Compound, Case, Theory, Remark, Result
cleavage of SiH3N(CH3)2* into SiH2N(CH3)2* + H* on a CoSi2(111) slab terminated by Si and pre-covered by 3.6 N(CH3)2 per nm², 1.12 nm² of surface per periodic cell, RPBE//rev-vdW-DF2, "the reactant is unbound in this method, so this means little", activation energy from the adsorbed reactant 1.18 eV
CF3CO(a) → CCF3(a) + O(a) on the Ir(100) facet, -, optB88-vdW//rev-vdW-DF2, the same calculation in rev-vdW-DF2 missed its lab check, activation energy from the adsorbed reactant 0.60 eV
reaction Al(CH3)* → Al* + CH3* on Al/Rh-terminated RhAl(110) precovered with 4.0 Cl per nm², 1.01 nm² of surface per periodic cell, rev-vdW-DF2, "this method missed its lab check on clean surfaces' barriers; the barrier may be too high, as the path starts above the reactants' lowest state", "activation energy from the adsorbed reactant 1.77 eV; change in transition-state energy from the clean surface, with both energies relative to the gas 0.39 eV"
elementary step *HI → *H + *I on the Al-terminated (10-11) surface of Ni2Al3, -, r²SCAN+rVV10//rev-vdW-DF2, the same calculation in rev-vdW-DF2 missed its lab check; the saddle is mainly another motion than the bond's breaking, activation energy from the adsorbed reactant 0.01 eV; E_TS relative to the gas-phase reactant -0.39 eV